Simulation summary

| formula | space group | theory | remark | result |
|---|---|---|---|---|
| Ba2CaSSe3Sn | Pm | r²SCAN | - | average bond length from Se to its 6 closest atoms 3.156 Å; average bond length from S to its 6 closest atoms 3.108 Å |
| Pb2STe4Zn3 | R3m | PBEsol | - | average volume per atom 31.5 A^3/atom |
| Cd2HgMgO4 | Cmmm | LDA | doubtful: it includes the strain energy of another functional's geometry | formation enthalpy -1.47 eV per atom |
| lithium aluminum disulfide | P-4m2 | PBEsol on HSE06 bands + SOC | - | 300 K electron mobility averaged over x, y and z 86.87 cm²/Vs; μe,ab (300 K) 83.88 cm²/Vs; c-axis electron mobility at 300 K 92.87 cm²/Vs |